DFT results

| Crystal | System | Functional | Remark | Formation energy at the most stable site (charge +2) [eV] |
|---|---|---|---|---|
| oxygen vacancy in amorphous InGaZnO4 (cooling rate 3 K/ps) | 168-atom sample no. 1, Fermi level at the conduction band minimum, against ½O2 | HSE06 | a learned potential made the glass; not checked against measurements; corrected for the glass's own relaxation | 2.18 |